## BaSrPbGe (C2)
PET-OMAD-S (machine-learned potential) results
cell volume per atom: 34.1 A^3/atom

## Au$_{2}$SrSiSe$_{4}$ (I222)
DFT (PBEsol) results
cell volume per atom: 25.4 A^3/atom

## (001)-oriented MoW$_{2}$ surface (Cmcm), 6.7 Å film
DFT (r2SCAN) results
surface energy σ: 3.43 J/m^2

## ordered In$_{0.25}$Ga$_{0.75}$P$_{0.75}$As$_{0.25}$ (Cm), Si$_\text{P}$ defect (site 2 of 4), 1 in 12
hybrid DFT (HSE06) results
calculated maximum gap around the Fermi energy: 1.569 eV
calculated HOMO-LUMO gap: 0.000 eV

## iron (Fe) (R$\bar{3}$m), (0001) facet, 7.7 Å film
DFT (LDA) results
remark: doubtful
work function φ: 5.53 eV
experiment: Fe (Im-3m): work function 4.31 eV (polycrystal)

## LiLuNiGe (F-43m), neutral Lu vacancy, 32-atom cell, from the pure elements
OFR2 results
remark: doubtful: it includes the strain energy of another functional's geometry
formation enthalpy: 0.31 eV

## CdPb$_{2}$STe$_{2}$ (P$\bar{3}$m1)
PET-MAD-S 1.6 (machine-learned potential) results
incompressibility: 48 GPa

## (110)-oriented Ru$_{2}$Ti$_{3}$ surface (P4/mmm), 4.3 Å film
hybrid DFT (HSE06) results
calculated E$_{gap}$: 0.00 eV

## (100)-oriented RhCs$_{4}$O$_{4}$ surface (I4/m), 17.2 Å film
hybrid DFT (HSE06) results
remark: not the ground state
mean nearest-neighbor separation: 2.307 Å
slab thickness d between the centres of the outermost atoms: 16.88 Å
smallest interatomic separation: 1.875 Å

## (100)-oriented CrCuSr$_{2}$O$_{3}$S surface (P4/nmm), 5.8 Å film
DFT (PBEsol) results
largest local spin magnetic moment μ$_{spin}$: 2.346 μB

## GaV$_{2}$C MAX phase, Bi$_\text{Ga}$ defect, 1 in 8
DFT (PBEsol) results
substitution energy: 1.91 eV

## CsCl-type PdMn
MS-B86bl results
D(E) averaged from about 0.4 eV below to about 0.4 eV above E$_{F}$: 0.509 states/eV per atom
largest local spin magnetic moment μ$_{spin}$: 4.133 μB
experiment: PdMn (P4/mmm): ordered moment 4.4 μB (for Mn, neutron diffraction)